rhombohedral AlB2CaGaO7 (space group R3c, No. 161) | WC (remark: doubtful: it includes the strain energy of another functional's geometry) | E_mix (ref. CaAl2B2O7 and CaGa2B2O7, both R-3c) -0.828 meV per atom